When a surface O atom (bonded to H and 2 Hf; donating an H bond to S; 0.1 Å above the adsorbate-free surface's top heavy atom) beside reacted H2S (split into SH (on Hf) and H (on O)) on clean m-HfO2(001) (coverage 0.95 per nm²) is calculated with r2SCAN on r2SCAN+rVV10 geometries (remark: the surface is metastable, as it has a lower form; other products may be lower), the ground-state Bader charge of O is -1.36 e and the Bader charge of O with the core hole (hole charge included) is -0.83 e.

When the F_O-Hf_Si complex in low quartz (silica) (charge -1) is calculated with DFT-r2SCAN, the net atomic charge from Bader analysis for one O atom 3.3 Å from the center of the defect is -1.62 e, the q_Bader(O) averaged over 2 atoms 3.4 Å from the defect center is -1.62 e, the net atomic charge from Bader analysis for one Si atom 3.4 Å from the center of the defect is 3.23 e, the q_Bader(O) averaged over 2 atoms 3.5 Å from the defect center is -1.62 e, the net atomic charge from Bader analysis for one O atom 3.6 Å from the center of the defect is -1.61 e and the net atomic charge from Bader analysis for one Si atom 3.9 Å from the center of the defect is 3.23 e.

We ran DFT-r2SCAN on a Rh_Al center in sapphire (alumina) (charge 0) and found that its q_Bader(O) averaged over 6 atoms 2.0 Å from the defect center is -1.48 e, its net atomic charge from Bader analysis for one Al atom 2.6 Å from the center of the defect is 2.51 e, its q_Bader(Al) averaged over 3 atoms 2.8 Å from the defect center is 2.51 e, its q_Bader(O) averaged over 3 atoms 3.2 Å from the defect center is -1.67 e and its q_Bader(Al) averaged over 3 atoms 3.3 Å from the defect center is 2.51 e.